r2SCAN+rVV10 gives the (10-14) facet of rhombohedral Th2CN (#166) a work function φ of 1.90 eV.